Zn8HgCdS2Te8 (#8); Stillinger-Weber (force field); Voigt–Reuss–Hill shear modulus 22.32 GPa; isotropic Young's modulus in the Voigt–Reuss–Hill (VRH) scheme 59.55 GPa; ω_max(Γ) of the simulation cell 392.7 cm-1; ΔH_mix relative to HgZn4STe4 (R3m) and CdZn4STe4 (R3m) -0.076 meV atom⁻¹; Hill-averaged Poisson ratio 0.334; vL (polycrystal) 3.920 km/s
InRh4Se8 (#216); PET-OMAD-S (machine-learned potential); Voigt–Reuss–Hill shear modulus 19.53 GPa; isotropic Young's modulus in the Voigt–Reuss–Hill (VRH) scheme 52.87 GPa; elastic constant C11 76.91 GPa; elastic constant C12 51.67 GPa; elastic constant C44 26.17 GPa; Hill-averaged Poisson ratio 0.353
NaRb2As (#194); MACE-MPA-0 (machine-learned potential); Voigt–Reuss–Hill shear modulus 7.24 GPa; isotropic Young's modulus in the Voigt–Reuss–Hill (VRH) scheme 17.95 GPa; elastic constant C11 28.74 GPa; elastic constant C12 12.47 GPa; elastic constant C13 6.94 GPa; elastic constant C33 10.15 GPa
AcLaTl2Te3Se (Pm); SevenNet-l3i5 (machine-learned potential); Voigt–Reuss–Hill shear modulus 10.47 GPa; isotropic Young's modulus in the Voigt–Reuss–Hill (VRH) scheme 27.38 GPa; ω_max(Γ) of the simulation cell 128.1 cm-1; ΔH_mix relative to AcLaTl2Se4 (P2/m) and AcLaTl2Te4 (P2/m) 1.781 meV atom⁻¹; Hill-averaged Poisson ratio 0.308; vL (polycrystal) 2.395 km/s
Ni3CoFe (#107); MEAM (force field); Voigt–Reuss–Hill shear modulus 77.70 GPa; isotropic Young's modulus in the Voigt–Reuss–Hill (VRH) scheme 205.3 GPa; elastic constant C11 347.5 GPa; elastic constant C12 80.56 GPa; elastic constant C13 148.1 GPa; elastic constant C33 272.0 GPa
Cu5Ag (#65); PET-OMAD-S (machine-learned potential); Voigt–Reuss–Hill shear modulus 47.21 GPa; isotropic Young's modulus in the Voigt–Reuss–Hill (VRH) scheme 127.9 GPa; Hill-averaged Poisson ratio 0.354; vL (polycrystal) 4.663 km/s; vt (polycrystal) 2.216 km/s; θD from elastic constants 321.9 K
Pd7Ti (#139); MEAM (force field); Voigt–Reuss–Hill shear modulus 49.57 GPa; isotropic Young's modulus in the Voigt–Reuss–Hill (VRH) scheme 136.7 GPa; elastic constant C11 224.6 GPa; elastic constant C12 175.2 GPa; elastic constant C13 167.0 GPa; elastic constant C33 229.1 GPa
GaFeMn2 (#216); MACE-MPA-0 (machine-learned potential); Voigt–Reuss–Hill shear modulus 58.16 GPa; isotropic Young's modulus in the Voigt–Reuss–Hill (VRH) scheme 154.2 GPa; elastic constant C11 169.2 GPa; elastic constant C12 136.2 GPa; elastic constant C44 125.4 GPa; Hill-averaged Poisson ratio 0.325
RhPCl2 (#156); vdW-DF2; Voigt–Reuss–Hill shear modulus 16.49 GPa; isotropic Young's modulus in the Voigt–Reuss–Hill (VRH) scheme 42.91 GPa; elastic constant C11 95.26 GPa; elastic constant C12 29.32 GPa; elastic constant C13 13.59 GPa
WCrFeAl (F-43m); PET-OMat-S (machine-learned potential); Voigt–Reuss–Hill shear modulus 108.3 GPa; isotropic Young's modulus in the Voigt–Reuss–Hill (VRH) scheme 277.4 GPa; elastic constant C11 321.2 GPa; elastic constant C12 155.8 GPa; elastic constant C44 129.7 GPa; Hill-averaged Poisson ratio 0.281
ScGaIn4N6 (#25); MACE-MPA-0 (machine-learned potential); Voigt–Reuss–Hill shear modulus 49.52 GPa; isotropic Young's modulus in the Voigt–Reuss–Hill (VRH) scheme 130.6 GPa; ω_max(Γ) of the simulation cell 607.0 cm-1; ΔH_mix relative to Ga5ScN6 (Pmm2) and In5ScN6 (Pmm2) 9.439 meV atom⁻¹; Hill-averaged Poisson ratio 0.319; vL (polycrystal) 5.560 km/s
AlV8 (#139); MACE-MPA-0 (machine-learned potential); Voigt–Reuss–Hill shear modulus 44.78 GPa; isotropic Young's modulus in the Voigt–Reuss–Hill (VRH) scheme 122.6 GPa; elastic constant C11 220.8 GPa; elastic constant C12 115.9 GPa; elastic constant C13 120.0 GPa; elastic constant C33 252.1 GPa
Ga2AuPt (#164); MACE-MPA-0 (machine-learned potential); Voigt–Reuss–Hill shear modulus 20.26 GPa; isotropic Young's modulus in the Voigt–Reuss–Hill (VRH) scheme 56.65 GPa; elastic constant C11 95.22 GPa; elastic constant C12 80.45 GPa; elastic constant C13 75.71 GPa; elastic constant C33 228.2 GPa
CuNi3Co3 (#160); EAM (force field); Voigt–Reuss–Hill shear modulus 72.21 GPa; isotropic Young's modulus in the Voigt–Reuss–Hill (VRH) scheme 189.6 GPa; elastic constant C11 293.4 GPa; elastic constant C12 120.3 GPa; elastic constant C13 94.96 GPa; elastic constant C33 310.5 GPa
NiTiSrAs2 (#119); r²SCAN; Voigt–Reuss–Hill shear modulus 29.76 GPa; isotropic Young's modulus in the Voigt–Reuss–Hill (VRH) scheme 78.29 GPa; Hill-averaged Poisson ratio 0.316; vL (polycrystal) 4.430 km/s; vt (polycrystal) 2.300 km/s; θD from elastic constants 280.9 K
InAg2Y3 (#123); SevenNet-l3i5 (machine-learned potential); Voigt–Reuss–Hill shear modulus 19.56 GPa; isotropic Young's modulus in the Voigt–Reuss–Hill (VRH) scheme 53.13 GPa; elastic constant C11 79.90 GPa; elastic constant C12 51.50 GPa; elastic constant C13 55.71 GPa; elastic constant C33 75.53 GPa
Mo3Ta4 (#166); SevenNet-l3i5 (machine-learned potential); Voigt–Reuss–Hill shear modulus 48.82 GPa; isotropic Young's modulus in the Voigt–Reuss–Hill (VRH) scheme 136.5 GPa; elastic constant C11 300.1 GPa; elastic constant C12 202.4 GPa; elastic constant C13 185.1 GPa; elastic constant C33 275.2 GPa
V5Ti (#65); MEAM (force field); Voigt–Reuss–Hill shear modulus 76.80 GPa; isotropic Young's modulus in the Voigt–Reuss–Hill (VRH) scheme 196.5 GPa; Hill-averaged Poisson ratio 0.279; vL (polycrystal) 6.571 km/s; vt (polycrystal) 3.637 km/s; θD from elastic constants 495.6 K
CdCu2O4 (#227); SevenNet-l3i5 (machine-learned potential); Voigt–Reuss–Hill shear modulus 20.41 GPa; isotropic Young's modulus in the Voigt–Reuss–Hill (VRH) scheme 58.38 GPa; elastic constant C11 145.9 GPa; elastic constant C12 135.8 GPa; elastic constant C44 46.62 GPa; ω_max(Γ) of the simulation cell 575.7 cm-1
NbZrO4 (#109); SevenNet-0 (machine-learned potential); Voigt–Reuss–Hill shear modulus 59.52 GPa; isotropic Young's modulus in the Voigt–Reuss–Hill (VRH) scheme 162.4 GPa; elastic constant C11 346.5 GPa; elastic constant C12 67.36 GPa; elastic constant C13 164.5 GPa; elastic constant C33 313.6 GPa
BaCaZnBi2 (Cmc21); PBEsol; Voigt–Reuss–Hill shear modulus 20.63 GPa; isotropic Young's modulus in the Voigt–Reuss–Hill (VRH) scheme 51.73 GPa; Hill-averaged Poisson ratio 0.254; vL (polycrystal) 3.019 km/s; vt (polycrystal) 1.734 km/s; θD from elastic constants 180.7 K
Sc3Pd2Ni (P-3m1); SevenNet-0 (machine-learned potential); Voigt–Reuss–Hill shear modulus 14.19 GPa; isotropic Young's modulus in the Voigt–Reuss–Hill (VRH) scheme 40.88 GPa; elastic constant C11 139.1 GPa; elastic constant C12 106.2 GPa; elastic constant C13 98.91 GPa; elastic constant C33 149.6 GPa
CaBa3Te3Se (#38); PET-MAD-S 1.6 (machine-learned potential); Voigt–Reuss–Hill shear modulus 20.18 GPa; isotropic Young's modulus in the Voigt–Reuss–Hill (VRH) scheme 50.64 GPa; ω_max(Γ) of the simulation cell 167.5 cm-1; ΔH_mix relative to Ba3CaSe4 (Cmmm) and Ba3CaTe4 (Cmmm) 20.41 meV atom⁻¹; Hill-averaged Poisson ratio 0.255; vL (polycrystal) 3.555 km/s
Cd2Pb4Te5Se (#12); PBEsol; Voigt–Reuss–Hill shear modulus 21.83 GPa; isotropic Young's modulus in the Voigt–Reuss–Hill (VRH) scheme 56.83 GPa; Hill-averaged Poisson ratio 0.301; vL (polycrystal) 3.093 km/s; vt (polycrystal) 1.649 km/s; θD from elastic constants 175.5 K